DFT results

* Ca2Au3InAl2Ga2 (I212121, No. 24): PBEsol calculated band gap 0.00 eV
* Mg2La2Sb2N (I4/mmm, No. 139): HSE06 (remark: doubtful: it includes the strain energy of another functional's geometry) ΔHf -1.13 eV/atom
* Ba3Sr (Cmcm, No. 63), neutral barium vacancy (VBa) (next to 4 Ba and 4 Sr), 32-atom simulation cell, Sr-rich chemical potentials: PET-OMAD-S (machine-learned potential) defect formation energy 0.80 eV
* Nb3S4 (P-3m1, No. 164), antimony on the niobium site (SbNb) (site 1 of 2), on 1 of 12 sublattice sites: r2SCAN (remark: doubtful: it includes the strain energy of another functional's geometry) ΔE_sub 4.68 eV